First-principles data

According to r²SCAN, B3As2Sb (P-4m2) (remark: without LO-TO splitting) has a highest optical phonon frequency at Γ of 699 1/cm.
At the r2SCAN+SOC level, Y2ZnIn (Fm-3m) (+1.5% biaxial strain in the (110) plane) shows a V/N of 25 Å³ per atom.
At the GGA-PBEsol level, ordered CaZn₁.₅Cd₀.₅Se₂Te (P1, No. 1) shows a lowest ω_opt(Γ) (< 0 if imaginary) of 39.87 1/cm, a mean high-frequency relative permittivity of 7.745 and a long-wavelength refractive index n∞ averaged over polarisation directions of 2.783.
According to rVV10, BiSbSTeSe (Cm, No. 8) (remark: doubtful: the gap is so narrow that the bands may be inverted) has a directional harmonic mean hole mass ⟨1/mh*⟩⁻¹ of 0.170 m_e.